Task: estimate the DLPNO-CCSD(T)/CBS//B3LYP-D4 plus ωB97M-V/SMD solvation with no outer waters result for the aqueous ligand exchange reaction [MoO₄]²⁻ + C₆H₆O₂ → [MoO₃(C₆H₄O₂)]²⁻ + H₂O (ligand, in any protonation state: catecholate) (remark: not checked against measurements, and ωB97M-V/SMD's mean absolute error on binding constants is 8.1 log units).
Answer: logarithmic equilibrium constant log K at 25 °C 4.6

Q: What does LAK + Landauer transport give for O at the asymmetric 61.9° grain boundary (1 -5 5)/(-7 -1 1) (Σ17) in fluorite CoSi2 (lowest-energy structure located, 3.96 solutes per nm²) (remark: the same calculation in r2SCAN missed its lab check on pure metals' clean boundaries; the solute changed the boundary's structure; a lower structure may exist; without spin, though a magnetic state lies lower; may not be converged)?
A: The Δγ_GB (specific resistance change from the clean GB) is -0.2 fΩ m², the specific resistance (resistance × area) is 2.89 fΩ m², the average probability that an electron coming from the (1 5̄ 5) grain is reflected is 69.8 %, the average probability that an electron coming from the (7̄ 1̄ 1) grain is reflected is 69.3 % and the Landauer conductance per unit area is 0.2406 ×10¹⁵ S/m².

Q: What does PBEsol + Boltzmann transport give for Re₂C (space group P6₃/mmc) (remark: the same calculation in r2SCAN missed its lab check)?
A: The phonon-limited electrical resistivity along a at 373 K is 13.9 μΩ cm, the phonon-limited electrical resistivity along c at 373 K is 5.46 μΩ cm and the direction-averaged phonon-limited resistivity at 373 K is 9.17 μΩ cm.

Q: What does DFT (r2SCAN) give for the (0001) I2 intrinsic stacking fault in CdS (space group P6₃mc) (compressed by 3% perpendicular to the plane, with the work term for that constant stress included)?
A: The dilatation normal to the fault plane is 0.013 angstrom and the fault-induced potential step ΔV (electron potential energy), crossing towards the cation face is -0.110 eV.

Q: What does DFT (r2SCAN) give for the Nᵢ defect in low quartz (SiO₂) (charge +1, C1 symmetry, atom: the defect's N, with 1 O and 2 Si as neighbours)?
A: The Einstein frequency along the stiffest axis (all other atoms fixed) is 1183 cm-1, the single-atom vibrational frequency along the axis of intermediate stiffness with all other atoms frozen is 779 cm-1 and the single-atom vibrational frequency in the softest direction with all other atoms frozen is 462 cm-1.

Task: estimate the transition-state theory on CCSD(T)//PBE0-D3(BJ) result for the gas-phase reaction Al(OtBu)3 + NH3 → Al(NH2)(OtBu)2 + tBuOH (remark: not checked against measurements; the saddle lies below the separated products; the reactants first form a complex; the barrier from the reactants' complex may be much higher).
Answer: log10 of the rate per molecule in s⁻¹ at a co-reactant partial pressure of 100 Pa and 200 °C 3.8, log10 of the rate per molecule in s⁻¹ at a co-reactant partial pressure of 100 Pa and 300 °C 4.8 and log10 of the rate per molecule in s⁻¹ at a co-reactant partial pressure of 100 Pa and 400 °C 4.6

Task: estimate the LAK on r²SCAN geometries result for a Zn atom (neighbours O at 1.90, 1.96, 1.98 and 2.06 Å; nearest metal Zn at 3.00 Å; 2.45 Å from the defect) at an O vacancy holding two H (charge +1; as unbonded H and H on metal; the missing O was bonded to 3 Ga; nearest metals Ga at 1.7 Å, Ga at 2.1 Å, Ga at 2.5 Å, Ga at 3.0 Å and Ga at 3.4 Å) in amorphous Ga-Zn mixed oxide with a molar Ga-to-Zn ratio of 5:1 (remark: a learned potential made the glass; the isotropic part lacks core polarization; this form is never the stable one in HSE06).
Answer: zinc-67 isotropic hyperfine constant -14.9 MHz, zinc-67 principal hyperfine parameter A of smallest magnitude -13.7 MHz, principal ⁶⁷Zn hyperfine coupling constant of intermediate magnitude -15.1 MHz and ⁶⁷Zn hyperfine principal value (largest in magnitude) -15.9 MHz

Task: estimate the harmonic transition-state theory on rev-vdW-DF2 result for the formation of N* and O* from NO* on the Si-terminated PtSi(011) slab (bulk lattice parameters b < a < c) (remark: this method missed its lab check on barriers).
Answer: log10 of the forward rate constant in s⁻¹ at 200 °C 8.7, log10 of the forward rate constant in s⁻¹ at 300 °C 9.5 and log10 of the forward rate constant in s⁻¹ at 400 °C 10.0

Task: estimate the PBEsol + Boltzmann transport result for Co₂YSi₂ (space group I4/mmm) (remark: the same calculation in r2SCAN missed its lab check).
Answer: phonon-limited electrical resistivity along a at 295 K 17.3 μΩ cm, phonon-limited electrical resistivity along c at 295 K 9.67 μΩ cm and direction-averaged phonon-limited resistivity at 295 K 13.7 μΩ cm

Task: estimate the r²SCAN with semicore states result for the 6 Zn atoms in amorphous 10:1:1 indium-gallium-zinc oxide (quenched structure 3, no defects) (remark: such values missed their lab check; a learned potential made the glass).
Answer: mean absolute ⁶⁷Zn quadrupolar coupling constant C_Q over all sites 15.8 MHz, mean zinc-67 quadrupolar coupling magnitude C_Q for the 3 atoms with 4 oxygen nearest neighbours 18.6 MHz and mean zinc-67 quadrupolar coupling magnitude C_Q for the 3 atoms with 5 oxygen nearest neighbours 12.9 MHz

Q: What does optB88-vdW//rev-vdW-DF2 give for HiPr-amd adsorbed on Al/Ni-terminated NiAl(110) (HiPr-amd: N,N'-diisopropylacetamidine) (remark: the same calculation in rev-vdW-DF2 missed its lab check)?
A: The adsorption energy (negative values indicate binding) is -1.56 eV and the reaction energy to form it from the gases CH₄, NH₃ and H₂ is 5.07 eV.

Task: estimate the ωB97X-D3(BJ) result for gaseous InMeBr (name: bromo(methyl)indium).
Answer: Hirshfeld charge on In 0.42 e, Hirshfeld partial charge on the methyl (Me) ligand -0.12 e, Hirshfeld charge on Br -0.30 e, Hirshfeld atomic spin population of indium 0.64, Hirshfeld spin population on the methyl ligand 0.25 and Hirshfeld atomic spin population of bromine 0.11

Q: What does optB88-vdW//rev-vdW-DF2 give for the BH₃ + F → BH₂ + HF reaction with all species adsorbed on Mo(321) (remark: not checked against measurements)?
A: The energy change of the surface reaction, each species adsorbed on its own is 1.55 eV.

Q: What does harmonic transition-state theory on r²SCAN+rVV10//rev-vdW-DF2 give for surface decomposition of TiHBr₃* to TiBr₃* + H* on the Al termination of Al₃Ti(110) (remark: the same calculation in rev-vdW-DF2 missed its lab check on barriers; may include the slab's own magnetism; the program warned about an electronic state)?
A: The log10(k_rev/s⁻¹) at 300 °C, per site at unit coverages is 9.6.

Q: What does rev-vdW-DF2//r²SCAN+rVV10 give for HfCl4 adsorbed on a full inhibitor layer of HCOOH (bound by HCOOH + NH2* → CHO2* + NH3; 4.3 per nm²), less one molecule per cell, on NH₂/NH-terminated amorphous Si₃N₄ (4.3 NH₂/nm², 4.3 NH/nm²) (surface cell area 1.16 nm²) (remark: not checked against measurements; one patch of a glass that a learned potential made; the slab has a lower form)?
A: The molecular adsorption energy (negative if bound) is -1.29 eV.

Task: estimate the rev-vdW-DF2 result for CH₃CH* → CH₂CH* + H* on Ni/Si-terminated NiSi(111) (remark: not checked against measurements).
Answer: energy change of the surface reaction, each species adsorbed on its own -0.65 eV